DFT results

Q: What does r2SCAN+rVV10 give for TiNF in Pmmn (remark: without LO-TO splitting)?
A: The highest-frequency Γ mode without LO–TO splitting is 668 cm^-1.

Q: What does HSE06+SOC give for Pd<sub>3</sub>NiZrHf<sub>2</sub>As<sub>4</sub> in Pm?
A: The electrical conductivity per relaxation time σ/τ of the undoped material at room temperature is 20 ×10¹⁸ per Ω m s, the electrical conductivity per relaxation time σ/τ of the undoped material at 600 K is 22 ×10¹⁸ per Ω m s and the electrical conductivity per relaxation time σ/τ of the undoped material at 900 K is 25 ×10¹⁸ per Ω m s.

Task: estimate the r2SCAN result for Al<sub>3</sub>LiCs<sub>2</sub>F<sub>12</sub> in R-3m (at a temperature of 300 K).
Answer: frequency at 50% cumulative lattice thermal conductivity for 100 nm grains 140 cm^-1 and frequency at 90% cumulative lattice thermal conductivity for 100 nm grains 532 cm^-1

Q: What does r2SCAN give for CsLiSO<sub>3</sub>·2H<sub>2</sub>O in Cm (remark: signs depend on the cell's orientation)?
A: The purely electronic Pockels coefficient r11 is 0.85 pm/V, the purely electronic Pockels coefficient r21 is -0.64 pm/V, the purely electronic Pockels coefficient r23 is -0.42 pm/V, the purely electronic Pockels coefficient r62 is -0.65 pm/V, the purely electronic Pockels coefficient r33 is -0.02 pm/V and the purely electronic Pockels coefficient r42 is -0.44 pm/V.

Task: estimate the HSE06+SOC result for p-type conduction in Bi<sub>2</sub>TeSe<sub>2</sub> in R3m.
Answer: peak relaxation-time-normalized power factor at room temperature 11 ×10¹⁰ W/(m K² s), peak relaxation-time-normalized power factor at 600 K 28 ×10¹⁰ W/(m K² s) and peak relaxation-time-normalized power factor at 900 K 54 ×10¹⁰ W/(m K² s)

Task: estimate the r2SCAN result for alpha-Na<sub>2</sub>S<sub>2</sub> (at a temperature of 300 K).
Answer: κ<sub>L</sub> ∥ a (within one 100 nm grain) 1.6 W/m-K, b-axis κ<sub>ph</sub> within one 100 nm crystallite 1.6 W/m-K and c-axis κ<sub>ph</sub> within one 100 nm crystallite 1.7 W/m-K

Q: What does r2SCAN give for Cu 2p in stannite SnCdCu<sub>2</sub>Te<sub>4</sub> (reference: copper, in space group 225)?
A: The binding energy E<sub>B</sub> (E<sub>VBM</sub> = 0) is 932.63 eV, the chemical shift of the core level is -0.07 eV, the core-level binding energy shift due to initial-state effects is -0.88 eV and the final-state part of the XPS binding energy shift is 0.81 eV.

Task: estimate the r2SCAN result for MgAuO2 in Cmmm (at 600 K).
Answer: median mean free path of heat carriers 15 nm, median group velocity v<sub>g</sub> of the heat carriers 3.0 km/s and κ-weighted median phonon relaxation time 5.9 ps

Q: What does HSE06+SOC give for Ba<sub>5</sub>Sb<sub>3</sub>F in I4/mcm?
A: The thermoelectric power of the undoped crystal parallel to the a axis at 600 K is 77 μV K⁻¹, the thermoelectric power of the undoped crystal parallel to the a axis at 900 K is 63 μV K⁻¹, the thermoelectric power of the undoped crystal parallel to the c axis at 600 K is -664 μV K⁻¹ and the thermoelectric power of the undoped crystal parallel to the c axis at 900 K is -529 μV K⁻¹.

Q: What does r2SCAN give for Cr<sub>3</sub>GaZn<sub>2</sub>Se<sub>8</sub> in R-3m (at a temperature of 600 K)?
A: The frequency at 50% cumulative lattice thermal conductivity for 100 nm grains is 54 cm^-1 and the frequency at 90% cumulative lattice thermal conductivity for 100 nm grains is 137 cm^-1.

Q: What does r2SCAN give for MnSr<sub>3</sub>N<sub>3</sub> in Cmcm (at a temperature of 600 K)?
A: The 50% thermal conductivity accumulation frequency is 50 cm^-1 and the 90% thermal conductivity accumulation frequency is 180 cm^-1.

Q: What does r2SCAN+U give for AgCoO2 in P63/mmc (at 300 K)?
A: The median group velocity v<sub>g</sub> of the heat carriers in the direction of maximum thermal conductivity is 3.7 km/s and the median τ<sub>ph</sub> (heat carriers, highest-κ direction) is 18 ps.

Task: estimate the r2SCAN result for SmNi4Si in #65.
Answer: ω<sub>p</sub> 4.4 eV, rms electron speed at E<sub>F</sub> 0.40 ×10⁶ m/s, electron–phonon coupling-weighted log-average phonon energy ħω_log 20 meV, coupling-weighted RMS phonon energy 23 meV, λ⟨(ħω)²⟩ 160 meV² and phonon energy ħω where cumulative λ(ω) reaches λ/2 19 meV

Task: estimate the r2SCAN+U result for CoNiMg<sub>14</sub>O<sub>16</sub> in Pmmm (at a temperature of 300 K).
Answer: lattice contribution to the thermal conductivity parallel to a 34 W/m-K, lattice thermal conductivity along [010] 36 W/m-K and lattice thermal conductivity along the c axis 30 W/m-K

Q: What does r2SCAN give for ZnO in P3m1 (remark: signs depend on the cell's orientation)?
A: The second-order NLO tensor element d<sub>33</sub> is 24.0 pm/V, the second-order NLO tensor element d<sub>31</sub> is -10.8 pm/V and the second-order NLO tensor element d<sub>22</sub> is -9.55 pm/V.

Q: What does r2SCAN give for Mg<sub>2</sub>PO<sub>4</sub>Cl in Pna2<sub>1</sub>?
A: The vibrational frequency with the highest IR intensity is 1052 cm^-1, the I<sub>IR</sub> of the strongest band is 763 km/mol, the IR intensity summed over all modes is 4435 km/mol and the highest longitudinal-optic (LO) polar mode frequency is 1136 cm^-1.